Calculated properties

* Ta(CH3)3Cl2* dissociation to Ta(CH3)2Cl2* and CH3* on the Al-terminated Al3Ta(110) surface at a precoverage of 17.9 Ta nm⁻², A = 1.4 nm²: rev-vdW-DF2 (remark: this method missed its lab check on clean surfaces' barriers; DFT didn't follow the whole path; further bonds break past the saddle) energy of the transition state relative to the gas-phase reactant -5.17 eV
* P out-diffusion at the stepped Ir(211) surface, P coverage 1.4 nm⁻², lowest-energy subsurface site (depth ≤ 2.15 Å) → lowest-energy adsorption site: BEEF-vdW on rescaled rev-vdW-DF2 geometries (remark: not checked against measurements; a host atom moved far off its site; metastable, as a structure with a displaced host atom lies lower; the saddle leads to a state with a displaced host atom) overall barrier (without zero-point energy) 0.10 eV
* non-crystalline In–Ga–Zn oxide with [In]:[Ga]:[Zn] = 1:2:1, Ga atom (bonded to 4 O at 1.83 to 1.88 Å) (the higher in coupling of 2 such), defect-free, melt-quenched sample 6: HSE06 on r2SCAN geometries (remark: such values missed their lab check; a learned potential made the glass) quadrupole coupling C_Q of ⁷¹Ga 10.9 MHz
* the reaction N2H4* → 2 NH2* on Mo(321) precovered with 1.2 C6H6 per nm², 1.67 nm² cell: optB88-vdW//rev-vdW-DF2 (remark: the same calculation in rev-vdW-DF2 missed its lab check on clean surfaces' barriers; any barrier to entering the layer is left out; no saddle was found on the path) energy of the proposed path's top relative to the gas-phase reactant -1.69 eV
* splitting of AlH(CH2CHCH2)* into AlH* and CH2CHCH2* on the NiAl(100) surface with aluminum as the outermost layer: RPBE//rev-vdW-DF2 (remark: no saddle, as the path falls straight to the products) energy of the proposed path's top above the adsorbed reactant 0.12 eV
* melt-quenched amorphous InGaZnO4 (quench rate 3 K/ps), Ga atom (bonded to 4 O; 2.92 Å from the defect) at interstitial H (charge +1; as a hydroxyl; nearest metals Ga at 2.5 Å, In at 2.7 Å, Ga at 2.9 Å, In at 3.1 Å and Zn at 3.1 Å): r²SCAN (remark: not checked against measurements; a learned potential made the glass; without the cell's charged background, about 0.2 eV higher per unit of positive charge; with the core hole its sign may differ) initial-state Ga 1s binding-energy shift (relative to its element's mean in the defect-free film) -0.01 eV, initial-state Ga 1s binding-energy shift (relative to the same atom without the defect) 0.15 eV
* bare monoclinic HfO2(001), surface Hf atom (bonded to 4 O, and to N of the adsorbate; 0.6 Å below the adsorbate-free surface's top heavy atom) beside intact adsorbed SiMe3(NMe2), coverage 0.95 per nm²: HSE06 ΔSCF on r2SCAN+rVV10 geometries (remark: its lab check passed, but had no case like this; the surface is metastable, as it has a lower form; a bond of the surface opens; less sure for a transition metal in a compound) core-level Hf 4f7/2 binding-energy shift (relative to the substrate's own line) 0.06 eV
* a-Si2N2O, reaction Si-N + H2S → Si-SH + H-N of one molecule with one Si-N bond, one site chosen for a low TS energy: bond length 1.72 Å, Si under attack bound to 1 O and 3 N, departing N bound to 3 Si at 87° and 122° from the bond: PBE0-D3(BJ) on r2SCAN+rVV10 geometries (remark: a learned potential made the glass) computed gap of the cell at Γ (before the molecule comes) 4.96 eV, computed gap of the cell at Γ (with the molecule beside it, before it reacts) 4.93 eV
* gaseous SiPh(OMe), name: methoxo(phenyl)silicon: G0W0@ωB97X-D3(BJ)//ωB97X-D3(BJ) binding energy of occupied level 7 (counted from the highest, with levels of like energy grouped) 12.6 eV, binding energy of occupied level 8 (counted from the highest, with levels of like energy grouped) 13.8 eV, binding energy of occupied level 9 (counted from the highest, with levels of like energy grouped) 14.5 eV, binding energy of occupied level 10 (counted from the highest, with levels of like energy grouped) 15.0 eV, binding energy of occupied level 11 (counted from the highest, with levels of like energy grouped) 15.6 eV, binding energy of occupied level 12 (counted from the highest, with levels of like energy grouped) 16.9 eV
* shorted Mo(110)/w-Al0.67Sc0.33N(0001)/Al(111) stack, listed bottom/film/top, 8 cation planes thick, ordered alloy with zigzag chains of the rarer cation, bcc Mo and fcc Al strained to fit the film, abrupt single-domain model, polarized away from the top interface, planes counted from the interface that the polarization points away from: r2SCAN+rVV10 (remark: not checked against measurements; an electrode reconstructed) mean cation Bader charge in cation plane 7 2.22 e, mean cation Bader charge in cation plane 8 2.04 e
* gas-phase dissociative electron attachment e⁻ + Y(NH2)(NEtMe)2 → Y(NH2)(NEtMe)⁻ + NEtMe: B2GP-PLYP-D3(BJ)//ωB97X-D3(BJ) (remark: not checked against measurements) thermochemical threshold energy at 0 K 2.91 eV
* reaction Rh(MeCp)(chd)* + H* → Rh(chd)* + MeCpH* on Rh(211), MeCpH: 1-methylcyclopentadiene, chd: 1,3-cyclohexadiene: harmonic transition-state theory on optB88-vdW//rev-vdW-DF2 (remark: the same calculation in rev-vdW-DF2 missed its lab check on barriers; an adsorbate's ring lies on the surface, and has nearly left its metal; the saddle is only one stage's, and another may be higher; a lower path, on which other bonds change too, may exist; DFT didn't follow the whole path) log10 of the forward rate constant in s⁻¹ (200 °C, per site at unit coverages) 1.5, log10 of the forward rate constant in s⁻¹ (300 °C, per site at unit coverages) 3.5, log10 of the forward rate constant in s⁻¹ (400 °C, per site at unit coverages) 4.9
* Ge, (V(Ge) + Bi(Ge)) complex, at the measured lattice, charge -2, spin 1/2, about Cs symmetry, nucleus: Ge with 4 Ge at 2.45 to 2.46 Å, 4.24 Å from the atom with the most spin, mean of 2 alike: PBEsol on HSE06 geometries (remark: probably depends on the cell's size; sensitive to the k-mesh) net spin on the atom (in its Voronoi cell) 0.016 electrons
* α-SnO (space group P4/nmm), (V(O) + In(Sn)) complex, charge +1, atom: O with 3 Sn at 2.15 to 2.26 Å and 1 In at 2.41 Å, 2.4 Å from the defect: PBEsol ΔSCF on r2SCAN geometries (remark: such values missed their lab check) core-level O 1s binding-energy shift (relative to the perfect crystal) 0.04 eV
* reaction Ru(chd)(CO)3* → Ru(CO)3* + chd* on Al/Ru-terminated RuAl(110), chd: 1,3-cyclohexadiene: harmonic transition-state theory on RPBE//rev-vdW-DF2 (remark: a lower path, on which other bonds change too, may exist; the barrier may be far too high, as the path may not begin at the reactant's lowest pose; DFT didn't follow the whole path) log10 of the forward rate constant in s⁻¹ (200 °C) -5.3, log10 of the forward rate constant in s⁻¹ (300 °C) -2.1, log10 of the forward rate constant in s⁻¹ (400 °C) 0.1, log10 of the backward rate constant in s⁻¹ (300 °C, per site at unit coverages) -5.8, log10 of the reaction probability per collision from the gas (300 °C) -11.0
* 4H-SiC (space group P6_3mc), (O(i) + P(Si)) complex, 4H polytype, charge -1, Cs symmetry, atom: the defect's P, with 1 O and 4 C as neighbours: r²SCAN on-site force constant (stiffest axis, with all other atoms held) 29.5 eV/Å², on-site force constant (middle axis, with all other atoms held) 28.6 eV/Å², on-site force constant (softest axis, with all other atoms held) 24.1 eV/Å²
* reaction of 1,3-cyclohexadiene (chd*) to cyclo[CH2CHCHCHCHCH]* + H* on CH2CHCH2-covered Ru(0001) with 2.9 CH2CHCH2 per nm², 1.02 nm² cell, chd: 1,3-cyclohexadiene: optB88-vdW//rev-vdW-DF2 (remark: the same calculation in rev-vdW-DF2 missed its lab check on clean surfaces' barriers; any barrier to entering the layer is left out) energy of the transition state relative to the gas-phase reactant -1.28 eV
* SiH4/Si-terminated NbSi2(10-12) with an Br precoverage of 6.5 nm⁻², A = 1.53 nm²: rev-vdW-DF2 (remark: this method missed its lab check on clean surfaces; the surface itself rearranges; an adsorbed state may be short-lived; it binds differently on the clean surface) change in adsorption energy from the clean surface (positive if weaker) 0.64 eV
* rhombohedral LaAlO3 (space group R-3c), Bi on Al's site, charge 0: r²SCAN (remark: such values missed their lab check) initial-state O 1s binding-energy shift from the perfect crystal (mean over 3 atoms 2.2 Å from the defect's centre, the lower in value of 2 sorts there) -0.25 eV, initial-state O 1s binding-energy shift from the perfect crystal (mean over 3 atoms 2.2 Å from the defect's centre, the higher in value of 2 sorts there) 0.07 eV, initial-state O 1s binding-energy shift from the perfect crystal (mean over 2 atoms 4.6 Å from the defect's centre) -0.25 eV
* aqueous cleavage of the Si-Si bond of SiH3-SiH3 (a cluster model of silicon) by F⁻, with 6 extra explicit water molecules and 1 M etchant, via an associative route: ωB97M-V/SMD//B3LYP-D4 (remark: this method missed its lab check; the change with temperature is unreliable; rough, as its top isn't a saddle) Gibbs energy barrier at 80 °C (largest rise from the reactants or any minimum reached first) 87.6 kJ/mol, log10 of the Eyring rate per bond in s⁻¹ (80 °C, 1 mol/L of etchant) -0.1
* V_O in amorphous In-Al-Zn-O (In:Al:Zn = 3:1:2 at. ratio): HSE (remark: a learned potential made the glass; not checked against measurements; the RPA puts such levels lower in energy; some of its traps are shallow in r2SCAN, and may ionise in a larger cell) standard deviation over sites of the transition level (+2/0) 0.39 eV, standard deviation over sites of the transition level (+2/0, after any downhill hop at each charge) 0.37 eV, standard deviation over sites of the transition level (+2/0, with both charges kept at one site) 0.36 eV
* aqueous Si-N scission of Si(OH)F2-NHSiH3 (SiN cluster model) by 2 HF, reactants plus 3 explicit H2O, preformed etchant complex conc. 1 M, associative mechanism: LC-ωPBE-D3(BJ)/SMD//B3LYP-D4 (remark: this method missed its lab check) Gibbs energy of the reactant complex relative to the separated reactants (25 °C) 29.0 kJ/mol, Gibbs energy of the first transition state relative to the separated reactants (Si-F forms and H transfer, 25 °C) 40.5 kJ/mol, Gibbs energy of the first intermediate relative to the separated reactants (adduct, 25 °C) 16.2 kJ/mol, Gibbs energy of the second transition state relative to the separated reactants (H transfer, 25 °C) 13.8 kJ/mol, Gibbs energy of the second intermediate relative to the separated reactants (adduct, 25 °C) -9.7 kJ/mol, Gibbs energy of the product complex relative to the separated reactants (25 °C) -59.2 kJ/mol
* hydroxylated m-ZrO2(-111) at a bridging OH coverage of 4.5 nm⁻², surface Zr atom (bonded to 6 O, and to N of the adsorbate; 1.5 Å below the adsorbate-free surface's top heavy atom) beside the adsorbed product of the step O-Zr(NMe2)3* → O-Zr(NMe2)(NMeCH2)* + HNMe2 (earlier: Zr(NMe2)4 binds at O-H and loses NMe2 as HNMe2), adsorbate coverage of 0.75 per nm²: PBEsol ΔSCF on r2SCAN+rVV10 geometries (remark: its lab check passed, but had no case like this; its calibration, in a metal, may not carry over; the product may have lower forms; less sure for a transition metal in a compound) core-level Zr 3d5/2 binding energy (from the vacuum level of the adsorbate-free surface, calibrated to one measured line) 185.72 eV
* amorphous In-Zn oxide (In:Zn = 1:5), O atom (bonded to 1 In and 3 Zn; 3.89 Å from the defect) at interstitial H (charge +1; as a hydroxyl; nearest metals Zn at 2.4 Å, Zn at 2.4 Å, Zn at 2.5 Å, Zn at 2.8 Å and Zn at 2.8 Å): r²SCAN (remark: not checked against measurements; a learned potential made the glass; without the cell's charged background, about 0.2 eV higher per unit of positive charge; with the core hole its sign may differ) initial-state O 1s binding-energy shift (relative to its element's mean in the defect-free film) -0.12 eV, initial-state O 1s binding-energy shift (relative to the same atom without the defect) 0.53 eV
* the gas-phase dissociative ionization e⁻ + Cr(C2H4)(CO)4 → Cr(CO)4 + C2H4⁺ + 2 e⁻: r2SCAN-D4//ωB97X-D3(BJ) (remark: not checked against measurements) thermochemical threshold energy at 0 K 11.68 eV
* WSe2 stack of 6 layers with layer stacking AbA BcB CaC AbA CaC AbA, sites lettered from the bottom, stacking listed bottom to top, anions in uppercase: LDA (remark: not checked against measurements; the LDA lacks long-range dispersion) interlayer binding energy (per interface) 12.44 meV/Å²
* O vacancy with added S near the amorphous HfO2/amorphous In2O3 interface, distance from interface 1 into the amorphous In2O3: 2.4 Å: TASK (remark: one site in one model; a metastable level in HSE06; the glass itself may hold the carrier; includes a wider rearrangement of the stack; the same calculation in HSE06 missed its lab check) transition level above valence band of amorphous In2O3 (+3/+2) 0.77 eV
* the reaction Si2Cl6* → 2 SiCl3* on Ni-terminated δ-Ni2Si(100) (axes b < a < c) precovered with 13.4 Si per nm², 1.05 nm² cell: r2SCAN+rVV10//rev-vdW-DF2 (remark: the same calculation in rev-vdW-DF2 missed its lab check on clean surfaces' barriers; a lower path, on which other bonds change too, may exist; only an estimate, as no saddle converged) activation barrier from the adsorbed reactant 0.93 eV, energy of the transition state relative to the gas-phase reactant 0.32 eV
* dissociative splitting of I2(ads) to 2 I(ads) over Al-terminated Ni2Al3 (10-11): harmonic transition-state theory on RPBE//rev-vdW-DF2 (remark: no saddle, as the path falls straight to the products; a reactant or product has no intact minimum) log10 of the backward rate constant in s⁻¹ (300 °C, per site at unit coverages) -10.6
* amorphous SiO2 with a surface concentration of 1.4 free –OH sites/nm², etch step (*O)2Si(OH)2 + H2O(g) → (*O)Si(OH)3 + *OH (H2O breaking the Si-O back bond; once the site has reacted with 1 H2O), at the Si atom initially coordinated to four O atoms at 1.61, 1.63, 1.63 and 1.64 Å, breaking the 1.61 Å bond, 1.45 nm² supercell: r2SCAN+rVV10 (remark: one patch of a glass that a learned potential made; one site of one small amorphous model; the surface is metastable, as it has a lower form; charges from the smooth valence density) total Bader charge of the atoms that came from the gas (with the products adsorbed) -0.14 e
* mono-H-terminated diamond(100)-(2×1) with one H per dimer atom, etch step (*C)2(*CH)CH + CF3(g) → (*C)2(*CH)C• + CHF3(g) (CF3• taking H), in-plane cell area of 1.01 nm²: RPBE//r2SCAN+rVV10 (remark: not checked against measurements) adsorption energy before reaction (negative if bound) 0.09 eV, reaction energy (from the separated reactants to the separated products) -0.10 eV, reaction energy (from the separated reactants to the adsorbed products, before desorption) -0.08 eV, desorption energy of the gaseous product -0.02 eV
* bismuth diffusing through bulk copper: r²SCAN (remark: this method missed its lab check) activation energy including any defect formation 1.46 eV